1. zinc-blende BP (F4̄3m, No. 216), Ge-on-P substitution (GeP), charge state -1: HSE06 (partly with r2SCAN force constants) + T-matrix (remark: not checked against measurements) resonant phonon-scattering frequency 5.6 THz
2. gas-phase reaction Ru(C2H5)Cp(CO) + Si(OOH)(OSiH3)3 → RuH(OOSi(OSiH3)3)(C2H5)Cp(CO), second reactant: a molecular model of a hydroperoxide; surface modeled: silica: ωB97M-V//ωB97X-D3(BJ) (remark: not checked against measurements; a species has a lower, rearranged form) reaction enthalpy at 298 K -4.5 kJ/mol, Gibbs energy of reaction at 100 °C and 1 bar 78.6 kJ/mol, Gibbs energy of reaction at 200 °C and 1 bar 101.6 kJ/mol, Gibbs energy of reaction at 300 °C and 1 bar 124.4 kJ/mol, Gibbs energy of reaction at 400 °C and 1 bar 147.2 kJ/mol
3. Ni₇Ca₃B₂ (R3̄m, No. 166), r2SCAN-relaxed structure: HSE06 + Boltzmann transport with a constant relaxation time (remark: the same calculation in r2SCAN missed its lab check on Hall coefficients for a constant mean free path; so anisotropic that a polycrystal's value can lie far from the mean) ordinary weak-field Hall coefficient at 295 K (negative if electron-like) (field along a) -18.4 ×10⁻¹⁰ m³/C, ordinary weak-field Hall coefficient at 295 K (negative if electron-like) (field along c) -9.00 ×10⁻¹⁰ m³/C, ordinary weak-field Hall coefficient at 295 K (negative if electron-like) (averaged over directions) -15.2 ×10⁻¹⁰ m³/C
4. hydroxylated monoclinic HfO2(-111), with 2.3 terminal OH and 2.3 bridging OH per nm², C atom (bonded to 3 H and C; 1.6 Å above the adsorbate-free surface's top heavy atom) of intact adsorbed ZnEt2, coverage 0.76 per nm²: r2SCAN ΔSCF on r2SCAN+rVV10 geometries (remark: its lab check passed, but had no case like this) core-level C 1s binding energy (from the vacuum level of the adsorbate-free surface, calibrated to one measured line) 289.48 eV
5. ion-pair production in the gas phase (e + TiF₂(OH)₂ → TiF(OH)₂⁺ + F⁻ + e): ωB97M-V//ωB97X-D3(BJ) (remark: not checked against measurements) thermochemical threshold energy at 0 K 10.33 eV
6. SiO₂(101) surface (α-cristobalite) bearing 4.9 OH/nm² as single silanols, reaction O-Hf(MeCp)2(OMe)* → O-HfH(MeCp)2* + H2C=O (β-hydride elimination; following O-H* + Hf(MeCp)2Me(OMe) → O-Hf(MeCp)2(OMe)* + CH4; the grafted Hf is bonded to one O of the surface), slab model with a 1.63 nm² lateral cell: transition-state theory on r2SCAN+rVV10 (remark: not checked against measurements; a lower path may exist) log10 of the rate constant of crossing the barrier in s⁻¹ (100 °C) -22.5, log10 of the rate constant of crossing the barrier in s⁻¹ (200 °C) -15.0, log10 of the rate constant of crossing the barrier in s⁻¹ (300 °C) -10.1, log10 of the rate constant of crossing the barrier in s⁻¹ (400 °C) -6.7
7. an antiparallel bilayer of WS2 on MoS2 midway between AbA BaB and AbA CbC stacking, sites lettered from the bottom, anions in capitals, strained to a common lattice, doped by two symmetric gates, carriers at 300 K, atoms held fixed: rev-vdW-DF2 (remark: not checked against measurements) electronic free energy relative to AbA BaB stacking with 3×10¹³ holes per cm² 22.44 meV per unit cell, electronic free energy relative to AbA BaB stacking with 1×10¹³ holes per cm² 21.95 meV per unit cell, electronic free energy relative to AbA BaB stacking with 0.3×10¹³ holes per cm² 21.70 meV per unit cell, electronic free energy relative to AbA BaB stacking with no carriers 21.59 meV per unit cell, electronic free energy relative to AbA BaB stacking with 0.3×10¹³ electrons per cm² 21.60 meV per unit cell, electronic free energy relative to AbA BaB stacking with 1×10¹³ electrons per cm² 21.67 meV per unit cell
8. a-InGaZnO (In:Ga:Zn = 1:3:2), Ga atom (bonded to 5 O at 1.87 to 2.22 Å), melt-quench model no. 2, without defects: r2SCAN with semicore states (remark: such values missed their lab check; a learned potential made the glass) quadrupole coupling C_Q of ⁷¹Ga 42.2 MHz
9. balanced reaction MoCl₄(g) + 2 CH₃CH₂OH(g) ⟶ Mo(s) + 4 HCl(g) + 2 CH₃CHO(g): rev-vdW-DF2 (remark: this method missed its lab check, putting depositions too far uphill) electronic reaction energy 2.23 eV, reaction free energy with each gas at 1 bar (200 °C) -0.16 eV, reaction free energy with each gas at 1 bar (300 °C) -0.55 eV, reaction free energy with each gas at 1 bar (400 °C) -0.95 eV
10. amorphous In-Ga-Zn oxide (In:Ga:Zn = 2:1:3), Zn atom (bonded to 4 O; to 3 O without the defect; 2.99 Å from the defect) at an O vacancy holding one H (charge +1; as H on metal; the missing O was bonded to 2 In, 1 Ga and 1 Zn; nearest metals In at 2.1 Å, In at 2.3 Å, Ga at 2.3 Å, Zn at 3.0 Å and Zn at 3.4 Å): r²SCAN (remark: such values missed their lab check; a learned potential made the glass) quadrupole coupling C_Q of ⁶⁷Zn -28.8 MHz, field-gradient asymmetry η 0.74
11. system of two uncharged Cd atoms in free space, putative electronic ground state: scalar-relativistic r2SCAN highest occupied orbital energy (0.8 Å apart) -5.68 eV, highest occupied orbital energy (0.9 Å apart) -6.44 eV, highest occupied orbital energy (1 Å apart) -5.73 eV, highest occupied orbital energy (1.1 Å apart) -5.75 eV, highest occupied orbital energy (1.2 Å apart) -5.06 eV, highest occupied orbital energy (1.3 Å apart) -4.45 eV
12. gaseous Zr(OiPr), name: isopropoxozirconium: ωB97M-V without VV10//ωB97X-D3(BJ) dipole moment 1.49 D
13. near-interface O vacancy in HfO₂/Si(001), 1.1 Å into the amorphous HfO2 from interface 1, the upper (001) face of Si against HfO2, total charge +1, reaction: H in the O vacancy → the vacancy + H on a nearby anion: r²SCAN (remark: one path at one site in one model; the products have a lower arrangement; only H's modes are counted; not checked against measurements) zero-point correction to the forward barrier (with hydrogen) -0.060 eV, zero-point correction to the forward barrier (with deuterium) -0.042 eV, zero-point correction to the reverse barrier (with hydrogen) -0.170 eV, zero-point correction to the reverse barrier (with deuterium) -0.120 eV, zero-point correction to the reaction energy (with hydrogen) 0.110 eV, zero-point correction to the reaction energy (with deuterium) 0.078 eV
14. Ru (P63/mmc), Mn on Ru's site at the coherent twin boundary on (10-11): r²SCAN Bader charge of Mn (on the tighter site in the fault plane) 0.66 e, distance from Mn to its nearest atom (on the tighter site in the fault plane) 2.511 Å, Bader charge of Mn (far from the fault) 0.70 e, distance from Mn to its nearest atom (far from the fault) 2.648 Å, relaxation volume (far from the fault) -0.3 Å³
15. gas-phase reaction Al(N(CH3)2)2(hfac) → Al(CH3NCH2)(hfac) + HN(CH3)2, hfac: hexafluoroacetylacetonate: rev-vdW-DF2//PBE0-D3(BJ) (remark: not checked against measurements) reaction enthalpy at 298 K 274.0 kJ/mol
16. MgH⁺ + OH + 2e⁻ channel in electron ionization of gas-phase MgH(OH): B2GP-PLYP-D3(BJ)//ωB97X-D3(BJ) (remark: not checked against measurements) thermochemical threshold energy at 0 K 11.70 eV
17. In_Ga in free-standing monolayer GaS: r2SCAN+rVV10 (remark: not checked against measurements) formation energy when neutral (from solid In and solid Ga) 0.31 eV
18. single gas-phase pair of neutral Al and Sr atoms, lowest state found, head-on (180° c.m. scattering), c.m. energies: scalar-relativistic LDA (remark: not checked against measurements) distance of closest approach (at 1000 eV) 0.504 Å, distance of closest approach (at 3000 eV) 0.3289 Å
19. gas-phase reaction GeCl3(OSiMe3) → GeCl3 + OSiMe3: ωB97M(2)//PBE0-D3(BJ) (remark: not checked against measurements) bond dissociation enthalpy at 298 K 442.8 kJ/mol
20. Au (Fm3̄m, No. 225), freestanding NW (wire axis ∥ [100], D = 1.32 nm), 32 atoms per unit cell: r²SCAN mean change in bond length on relaxing from the ideal cut -0.7 %, largest distance between nuclei across the wire 11.6 Å
21. gas-phase reaction Al(dmap)I2 → Al(CH3NCH2CH(CH3)O)I2 + CH3, dmap: 1-dimethylamino-2-propoxide: PBE0-D3(BJ) (remark: not checked against measurements) reaction enthalpy at 298 K 310.8 kJ/mol, reaction entropy at 298 K and 1 bar 192 J/(mol K)
22. gas-phase electron-impact dissociative ionization e + GaH₃(CO) → GaH₂(CO)⁺ + H + 2e: B2GP-PLYP-D3(BJ)//ωB97X-D3(BJ) (remark: not checked against measurements) thermochemical threshold energy at 0 K 9.84 eV
23. gas-phase ion-pair formation e⁻ + GaCl(OMe) → GaCl⁻ + OCH3⁺ (rearranged) + e⁻: ωB97M-V//ωB97X-D3(BJ) (remark: not checked against measurements) thermochemical threshold energy at 0 K 8.36 eV
24. La-substituted Al₀.₈₃Sc₀.₁₇N in the rocksalt structure (La cation-site fraction 8.33%), cell and ions relaxed to zero stress, single Al₃₆Sc₈La₄N₄₈ SQS cell: r2SCAN+rVV10 (remark: not checked against measurements) lattice constant a 4.288 Å